Computed values

P at the Σ3 (112)[1-10] symmetric tilt grain boundary (coherent twin) in bcc W, 1.36 solute atoms per nm²; PBEsol (remark: the same calculation in r2SCAN missed its lab check); lowest segregation energy E_seg,min with respect to the most stable solute site in bulk W (negative if bound) -0.58 eV